First-principles data

Task: estimate the r²SCAN+rVV10 result for a threefold-coordinated Si atom with one dangling bond and three C neighbours, near the interface between SiO₂ and the polar (0001) and (000-1) faces of 4H-SiC (model no. 3) (0.6 Å into the 4H-SiC from interface 1, the Si face, (0001), of 4H-SiC against SiO2, total charge 0, reaction: Si• + H2 → Si-H + H) (remark: one path at one site in one model; the released atom ends up bonded, not free; the reactants have a lower arrangement; the same calculation in HSE06 missed its lab check).
Answer: forward barrier 0.38 eV and reaction energy (final less initial state) -1.75 eV

Q: What does RPBE give for a Si DB backed by three O atoms near the Si(111)/SiO₂ interface (4.8 Å into the amorphous SiO2 from interface 2, total charge 0, reaction: Si• + H2 → Si-H + H) (remark: one path at one site in one model; the same calculation in HSE06 missed its lab check)?
A: The forward barrier is 0.43 eV, the reverse barrier is 0.15 eV and the reaction energy (final less initial state) is 0.27 eV.